DFT results

Within r²SCAN+rVV10, a surface In atom (bonded to 4 O, and to Cl of the adsorbate; 1.3 Å below the adsorbate-free surface's top heavy atom) beside intact adsorbed TiCl4 on amorphous InGaZnO4 with 6.9 OH groups/nm² (coverage 0.86 per nm²) (remark: one small patch, and a learned potential made the glass; the surface is metastable, as it has a lower form; a bond of the surface opens) is found to have a shortest bond length In-O of 2.02 Å, a longest bond length In-O of 2.19 Å and a bond length In-Cl (to the adsorbate) of 2.52 Å. A surface In atom (bonded to 5 O; 1.5 Å below the adsorbate-free surface's top heavy atom) beside the adsorbed product of the step O-H* + Hf(NEtMe)4 → O-Hf(NEtMe)3* + HNEtMe on hydroxylated bixbyite In2O3(111), with 3.4 bridging OH per nm² (coverage 0.56 per nm²) was studied in r²SCAN+rVV10 (remark: the product may have lower forms), where its shortest bond length In-O equals 2.09 Å and its longest bond length In-O equals 2.27 Å.